Calculated properties

DFT-r2SCAN gives interstitial Na in ZrC [Fm-3m] a Bader charge on Na of 0.70 e, a magnetic moment on the Na atom of 0 Bohr magnetons, a V$_{rel}$ of 16.3 Å^3, a d$_{min}$(Na-C) of 2.16 Å and a d$_{min}$(Na-Zr) of 2.31 Å.
DFT-r2SCAN gives $\mathrm{Na_{i}}$ migration in divanadium nitride (V$_{2}$N) [P$\bar{3}$1m, #162] a net atomic charge of Na from Bader analysis, lowest-energy state of 0.70 e, a magnetic moment of Na in the lowest-energy state of 0 Bohr magnetons, a defect-induced volume change upon relaxation, lowest-energy state of 10.3 Å^3, a shortest Na-V distance in the lowest-energy state of 2.20 Å and a shortest Na-N distance in the lowest-energy state of 2.27 Å.